DFT results

We ran r2SCAN+D3(BJ) on a neutral S monovacancy (site 4 of 10) in Hf2ZrNb2S10 [P1, triclinic] (30-atom cell, chemical potentials of the pure elements) and found that its formation enthalpy is 2.87 eV.
When the (0001) surface of trigonal Te [P3121] (7.9 Å film) is calculated with GGA-PBEsol (remark: doubtful: it includes the strain energy of another functional's geometry), the surface energy γ is 0.69 J/m2.
When GaAlAsSb [P3m1] is calculated with r²SCAN, the orientationally averaged effective hole mass (harmonic average) is 0.185 m_0.
We ran GGA-PBEsol on WCo [P-6m2] and found that its magnetization M is 0.19 μ_B/atom.
When ZrTaC2 [P4/mmm, tetragonal] is calculated with PET-OMAD-S (machine-learned potential), the shear modulus (VRH average) is 161.7 GPa, the Young's modulus E in the Hill approximation is 402.2 GPa, the mixing energy relative to ZrC and TaC in the Fm-3m structure is -39.68 meV atom⁻¹, the Hill-averaged Poisson ratio is 0.244, the polycrystalline P-wave velocity is 6.741 km/s and the transverse acoustic velocity v_T in polycrystalline form is 3.923 km/s.
When a neutral Ti vacancy (site 2 of 2) in HfNbTi2O8 [P1] (36-atom cell, from the pure elements) is calculated with GGA-PBEsol, the formation enthalpy is 7.19 eV.
When a neutral Ti-on-Ge antisite in TiPtGe [I-4m2, tetragonal] (24-atom supercell, +0.8% in-plane biaxial strain, (001)-oriented in the ordered crystal's frame, pure-element reservoirs) is calculated with GGA-PBEsol, the formation enthalpy is 2.12 eV.
When a neutral N vacancy (next to 3 Al and 1 In) in InAlN2 [P3m1] (36-atom cell) is calculated with GGA-PBEsol (remark: doubtful), the net spin magnetic moment per cell is 0.397 Bohr magnetons and the largest atomic spin magnetic moment is 0.012 Bohr magnetons.
We ran SevenNet-0+D3(BJ) (machine-learned potential) on CuAg3In4S8 [Pm, monoclinic] and found that its mean atomic volume is 23.4 A^3/atom.
When In3AlGaP5 [Cm] is calculated with revPBE, the electron effective mass is 0.09 m_0.
When a HfTiSe4(110) slab [I41/amd, tetragonal] (9.3 Å thick) is calculated with GGA-PBEsol, the surface energy γ is 0.25 J/m2.
We ran GGA-PBE on a Sb atom occupying a Se lattice site in Zn3Se2S [Imm2, orthorhombic] (with 25% antimony) and found that its lattice parameter along the a axis is 3.870 angstrom, its b is 12.23 angstrom, its lattice parameter c is 5.890 angstrom, its average distance from the dopant site to its 4 nearest neighbors is 2.611 angstrom and its relative change in volume per atom is 3.708 %.
We ran SevenNet-l3i5 (machine-learned potential) on Sn3GeO4 [I4mm, tetragonal] (remark: doubtful: it includes the strain energy of another functional's geometry) and found that its mixing energy relative to SnO and GeO in the P4/nmm structure is -0.471 meV atom⁻¹.
We ran PW91 on rock salt cesium chloride and found that its computed widest band gap in the vicinity of the Fermi level is 5.078 eV and its computed highest occupied to lowest unoccupied eigenvalue gap is 5.078 eV. Measurements on CsCl (Pm-3m) find a band gap of 8.3 eV.
When Cd3SeTe2 [Pm] is calculated with HSE06@PBE, the computed widest band gap in the vicinity of the Fermi level is 1.206 eV and the computed highest occupied to lowest unoccupied eigenvalue gap is 1.206 eV.
When a Pb2STe(11-20) slab [R-3m, rhombohedral] (6.5 Å thick) is calculated with r²SCAN (remark: doubtful), the electron work function is 4.38 eV.
When a sheet of TaVO5 [P21/m] (1 layer) is calculated with r²SCAN, the EA is 6.82 eV.
We ran PET-MAD-S 1.6 (machine-learned potential) on a Ga atom occupying a Sn lattice site in SnGe [R-3m, rhombohedral] (1/14 substitution) and found that its substitution energy E_sub is -0.19 eV.
When a 2H-gallium antimonide(10-10) slab (3.7 Å thick) is calculated with GGA-PBEsol, the surface energy γ is 0.43 J/m2.
When Cd3PbSe4 [Pm-3m, cubic] is calculated with GGA-PBE (remark: doubtful: the cell and its end members may not have kept one structure), the mixing energy relative to PbSe and CdSe in the Fm-3m structure is 33.40 meV atom⁻¹.
We ran HSE06@PBE on a GaAlPAs(11-20) slab [P3m1, trigonal] (3.9 Å thick) and found that its computed lowest direct band-gap energy E_dir is 2.797 eV.
When In2AlAs3 [I-4m2, tetragonal] is calculated with GGA-PBE, the lattice parameter along the a axis is 4.263 angstrom, the lattice parameter c is 18.09 angstrom, the volumetric mass density is 4.862 g/cm3, the mean nearest-neighbour (NN) spacing is 2.586 angstrom and the closest atom–atom distance is 2.518 angstrom.
We ran GGA-PBEsol on a Si atom occupying a Sb lattice site (next to 3 Al and 1 In) in In4AlP3Sb2 [Cm, monoclinic] (1/6 substitution) and found that its substitution energy E_sub is 0.97 eV.
We ran GGA-PBEsol on V substituting for Ta in TaSiC2 [P3m1] (1 in 9) and found that its electronic density of states near the Fermi level (within about 0.4 eV) is 0.411 states/eV per atom.
When a gallium selenide(11-20) slab [P63/mmc, hexagonal] (13.4 Å thick) is calculated with GGA-PBE, the electronic density of states near the Fermi level (within about 0.2 eV) is 0.208 states/eV per atom.
We ran LDA on a Fe atom occupying a Mn lattice site in manganese(II) sulfide [R-3m, rhombohedral] (1/14 substitution) and found that its computed highest occupied to lowest unoccupied eigenvalue gap is 0.000 eV.
We ran GGA-PBEsol on PdAu7 [Fm-3m, cubic] and found that its formation energy per atom is -0.04 eV per atom.
We ran HSE on AlNbO4 [Cmc21] and found that its computed E_gap is 4.62 eV.
When an atomically thin sheet of SnBiSbTe4 [R3m, rhombohedral] (1-layer-thick film) is calculated with SevenNet-l3i5 (machine-learned potential) (remark: doubtful: it includes the strain energy of another functional's geometry), the formation energy per atom is -0.20 eV per atom.
When a nickel dioxide(110) slab [I4/m, tetragonal] (20.0 Å thick) is calculated with GGA-PBEsol, the electron work function is 7.46 eV.
We ran GGA-PBE on a neutral Al-on-Pd antisite in B2 PdAl [Pm-3m] (32-atom cell) and found that its average outward relaxation of the first-neighbor shell around the defect is 0.078 angstrom and its largest displacement magnitude among host-lattice atoms is 0.087 angstrom.
We ran r²SCAN on the (100) surface of marcasite-type RuAs2 [Pnnm] (5.5 Å film) and found that its electron work function is 4.85 eV.